Simulation summary

r²SCAN gives Cu3Pt (0001) (space group P63/mmc) (4.2 Å thick film) a computed band gap of 0.00 eV. When bulk Cu3Pt (disordered fcc (A1), Fm-3m) is measured, the band gap is 0 eV (metallic, no gap).
GGA-PBEsol gives a neutral Ca vacancy (6-fold site) in CaNi2Pd (space group R-3m) (36-site supercell, all Δμ = 0 relative to the elemental phases) a defect formation energy of 3.84 eV.